DFT results

| Formula | System | Theory | Remark | Surface energy per unit area (mean of both faces, relative to the crystal and free H2O at 0 K) [J m⁻²] |
|---|---|---|---|---|
| a free-standing (001) film of 6 cation layers cut from monoclinic (P21/c) Hf0.5Zr0.5O2 | Hf and Zr in alternate planes, with 4 H2O taken up on each face per 27 Å² cell | HSE06 on r2SCAN+rVV10 geometries | the same calculation in r2SCAN+rVV10 missed its lab check | -0.68 |